* Rb₃Ca₂SbO₆ [C2/m, no. 12], element: Ca: r2SCAN, initial state alone mean Ca 2p3/2 core-electron binding energy (CEBE) neglecting final-state effects 341.17 eV, largest initial-state Ca 2p3/2 core-level shift between any two sites 0.00 eV